With hybrid DFT (HSE06), we obtain for the LaTlSeTe(11-20) surface [R3m] (11.2 Å thick film) a surface formation energy of 0.51 J/m².
Calculations on Na3InP2O8 [C2/m] with evGW@r2SCAN yield a calculated largest eigenvalue gap in the neighborhood of the Fermi level of 7.196 eV and a calculated E_gap (HOMO-LUMO) of 7.196 eV.
With TASK, we obtain for W2SeTe3 [P2/m] an electron effective mass of 0.56 m₀.
Calculations on Au_Ti in L12 TiPd3 (1 in every 8 substituted) with PET-OMat-S (machine-learned potential) yield an energy of substitution of 1.74 eV.